According to RPA@r2SCAN, In2AsP (P4/mmm) has an energy of mixing from InP and InAs in the Fm-3m structure of 24.97 meV/atom.